Simulation summary

r²SCAN+rVV10 gives C7H11N3O2S (P-1) a mean Bader basin volume (C) of 8.4 Å³, a mean Bader basin volume (H) of 6.2 Å³, a mean Bader basin volume (O) of 16.4 Å³, a mean Bader basin volume (N) of 11.0 Å³ and a mean Bader basin volume (S) of 27.2 Å³. r²SCAN+rVV10 gives Ba6Bi2IBr3 (C2/m) a states at the Fermi level of 0.40 per eV per atom. r²SCAN shifted to the HSE06 gap predicts that PuOF (P4/nmm) has an onset of direct absorption at 1 per μm of 3.11 eV, a computed onset above band gap of 0.08 eV, an onset of direct absorption at 10 per μm of 3.59 eV, a direct absorption at 589 nm of 0.00 per μm and an efficiency of an ideal solar cell 0.5 μm thick by direct absorption of 3.0 %. r2SCAN predicts that Ca2Cu3Si (Cm) has a colour CIELAB (L*) of 80, a colour CIELAB (a*) of 0.00, a colour CIELAB (b*) of 2 and a colour CIELAB (C*) of 2.